crystal & functional & remark & result \\
\hline
Ag(111) contact to PdSe$_{2}$ monolayer & r²SCAN+rVV10 with HSE06 band edges & this method failed a lab check: a barrier's change between two contacts, against spectra & electron injection barrier 0.755 eV; hole injection barrier 1.49 eV \\
ZrO$_{2}$(100) (P4$_{2}$/nmc) on SrMg$_{2}$As$_{2}$(10$\bar{1}$1) (P$\bar{3}$m1) & r²SCAN+rVV10 & - & work of interfacial separation 0.976 J/m^2; shortest film–substrate distance 1.94 Å; dipole potential step across the interface -0.130 eV \\